Calculated properties

| Formula | Space group | Case | Functional | Remark | Result |
|---|---|---|---|---|---|
| Al4As2PSb | I-4 | - | DFT-PBEsol | - | transverse sound velocity vt of the polycrystalline aggregate 3.230 km s⁻¹; elastic Debye temperature θD 373.0 K |
| Ba2LaRuO6 | R-3 | +0.75% (0001) biaxial strain | evGW0@r²SCAN | not the ground state | calculated E_gap 2.1 eV |